[r2SCAN] amorphous InGaZnO4 cooled from the melt at 270 K/ps, O atom (bonded to 1 In, 1 Ga and 1 Zn; 3.04 Å from the defect) at an O vacancy (charge 0; the missing O was bonded to 1 In, 1 Ga and 2 Zn; nearest metals Ga at 1.5 Å, Zn at 1.8 Å, In at 2.3 Å, Zn at 2.6 Å and Ga at 3.4 Å) (remark: such values missed their lab check; a learned potential made the glass; the structure isn't a minimum in HSE06; includes a lasting rearrangement of the glass): ¹⁷O C_Q = 4.49 MHz, EFG asymmetry parameter η = 0.83
[r2SCAN+rVV10] silanol-terminated SiO2 (α-cristobalite, (101) face) with 4.9 single ≡Si–OH sites per nm², Cl atom (in Cl2HHfO; bonded to Hf; one of 2 alike) of the adsorbed product of the step O-HfCl3* + H2O → O-HfCl2(OH)* + HCl (earlier: HfCl4 binds at O-H and loses Cl as HCl), 0.61 nm⁻² coverage (remark: the product may have lower forms): r(Cl-Hf) = 2.34 Å, height above the topmost non-hydrogen atom of the adsorbate-free surface = 2.9 Å